We ran PBEsol ΔSCF on r²SCAN+rVV10 geometries on a surface Ti atom (bonded to 7 Si, and to F of the adsorbate; level with the adsorbate-free surface's top heavy atom; one of 2 alike) beside reacted octafluorocyclobutane (split into F (on Ti), C4F5 (on Ti) and 2 × F (on Si and Ti)) on bare C54-phase TiSi$_2$(001) (coverage 0.64 × 10¹⁴ cm⁻²) (remark: its lab check passed, but had no case like this; the thin slab distorts; the surface is metastable, as it has a lower form; other products may be lower) and found that its binding energy offset of the titanium 2p3/2 photoemission peak from the substrate's own peak is 0.65 eV.
We ran RPBE ΔSCF on r²SCAN+rVV10 geometries on a surface Ti atom (bonded to 5 N, and to N of the adsorbate; level with the adsorbate-free surface's top heavy atom; one of 3 alike) beside intact adsorbed ZrCp(NMe2)3 on pristine TiN(100) (coverage 0.86 × 10¹⁴ cm⁻²) (remark: its lab check passed, but had no case like this) and found that its binding energy offset of the titanium 2p3/2 photoemission peak from the substrate's own peak is 0.16 eV.